Calculated properties

Calculations on ilmenite-type zinc metatitanate (space group R-3, #148) (start: r²SCAN) with GW (G0W0@r2SCAN) yield a computed VBM–CBM gap of 5.1 eV. Measurements on it find a band gap of 3.1 eV.